First-principles data

Crystal & Space group & Method & ε_s \\
\hline
Lu2InSbO6 & R3 & PBEsol & 45.3 \\